We ran DFT (PBEsol) on mercury telluride (P3₂21) and found that its lowest optical-branch frequency at the BZ center (negative for an imaginary mode) is 20.85 cm-1.
When Ga₆PAs₅ (Cm) is calculated with GFN1-xTB (tight binding), the volume is 23.8 Å³ per atom.